DFT results

Formula, Space group, System, Method, Remark, ⁹¹Zr dipolar hyperfine term T (A∥ = a_iso + 2T) [MHz]
monoclinic ZrO2, P21/c, "Cr on Zr's site, charge +1, spin 1/2, about C1 symmetry, nucleus: Zr with 7 O at 2.06 to 2.31 Å, 3.33 Å from the atom with the most spin", PBEsol on HSE06 geometries, hardly checked against measurements for such a metal; the isotropic part lacks core polarization, -1.25
HZO (HfZrO4), Pc, "point defect Pt_Hf, polar orthorhombic phase, Hf and Zr in alternate (001) planes, charge +1, spin 1/2, about C1 symmetry, nucleus: Zr with 7 O at 2.01 to 2.38 Å, 2.38 Å from the atom with the most spin", PBEsol on HSE06 geometries, hardly checked against measurements for such a metal; the isotropic part lacks core polarization, 0.19